Calculated properties

| Compound | Space group | System | Functional | Remark | Isotope shift of the harmonic wavenumber (¹⁵N in place of ¹⁴N at the defect's N) [cm-1] |
|---|---|---|---|---|---|
| wurtzite ZnO | P63mc | N on O's site next to a vacancy of O, charge +1, Cs symmetry, local vibrational mode: the highest of 3 found about its light atoms | r2SCAN | its lab check passed, but had no case like this | -20.8 |